Formula & Symmetry & Method & Remark & Formation energy per atom [eV atom⁻¹] \\
\hline
InGaSn$_{2}$ & P4/mmm & PBEsol & - & 0.01 \\
PbZnSe2 & Cm & WC & - & -0.44 \\
BaCaAu2P2 & P-3m1 & r2SCAN & - & -1.03 \\
WPt$_{2}$Se$_{4}$Te$_{2}$ & C2/m & PBEsol & doubtful: it includes the strain energy of another functional's geometry & -0.10 \\
Ca3NbO4 & P2/c & HSE06 & - & -2.54 \\
IrCu & P4mm & OFR2 & - & 0.13 \\
TiFeB$_{2}$ & Amm2 & SevenNet-l3i5 (machine-learned potential) & - & -0.68 \\
Ni3Au2Bi & P-6m2 & r2SCAN & - & 0.13 \\
KGaC$_{2}$O$_{6}$ & R$\bar{3}$ & vdW-DF2 & - & -1.79 \\
Cs2MgI3Br & Immm & PET-OMAD-S (machine-learned potential) & - & -1.57 \\
Cu$_{2}$NiO$_{2}$ & P$\bar{3}$m1 & PBEsol & - & -0.40 \\
Rb2ZnGeTe4 & I-42m & optB86b-vdW & - & -0.61 \\
NbTe$_{2}$H & R3m & rev-vdW-DF2 & - & -0.48 \\
WNb$_{2}$Si$_{2}$ & P4/mbm & PBEsol & - & -0.56 \\
TiTaPtAl$_{3}$ & Amm2 & vdW-DF3-opt1 & - & -0.55 \\
Rh$_{3}$NiGa$_{2}$ & P$\bar{3}$m1 & LDA & doubtful: it includes the strain energy of another functional's geometry & -0.48 \\